Computed values

clean silicon (111) surface with a 2×2 array of adatoms, neutral N atom on Si's site, surface cell area 1.54 nm² by rev-vdW-DF2//r2SCAN+rVV10 (remark: r2SCAN+rVV10 missed its lab check; includes a rearrangement of the surface) → segregation energy from the sixth atomic layer to an adatom site, negative if favourable -0.36 eV, E<sub>seg</sub> (layer 6 → layer 1, site beneath an adatom), negative if favorable -1.02 eV, segregation energy from layer 6 to a threefold site in the outermost layer, negative if favored -1.99 eV, segregation energy from the sixth atomic layer to the second atomic layer, negative if favourable -1.14 eV, ΔE<sub>seg</sub>(L6→L3), negative for favourable segregation -0.98 eV
clean germanium (111) surface with a 2×2 array of adatoms, neutral Pb atom on Ge's site, surface cell area 1.66 nm² by rev-vdW-DF2//r2SCAN+rVV10 (remark: r2SCAN+rVV10 missed its lab check) → segregation energy from the sixth atomic layer to an adatom site, negative if favourable -1.30 eV, E<sub>seg</sub> (layer 6 → layer 1, site beneath an adatom), negative if favorable -0.59 eV, segregation energy from layer 6 to a threefold site in the outermost layer, negative if favored -0.84 eV, segregation energy from the sixth atomic layer to the second atomic layer, negative if favourable -0.43 eV, ΔE<sub>seg</sub>(L6→L3), negative for favourable segregation -0.21 eV